First-principles data

Th3Si2 in P4/mbm, #127, biaxial ε∥ = -1%, (100) plane
functional: r2SCAN meta-GGA
remark: without LO-TO splitting
top zone-centre optical mode: 332 cm⁻¹

K2CuAs in Cmcm, -0.75% biaxial strain in the (001) plane
functional: GGA-PBE
remark: without LO-TO splitting
top zone-centre optical mode: 266 cm⁻¹

Ir2PtNiSi4 in Pm
functional: SevenNet-0 (machine-learned potential)
remark: without LO-TO splitting
top zone-centre optical mode: 367 cm⁻¹

FeSi-type ruthenium monosilicide, uniaxial [111] strain of +3%, laterally clamped
functional: PET-OMat-S (machine-learned potential)
remark: without LO-TO splitting
top zone-centre optical mode: 425 cm⁻¹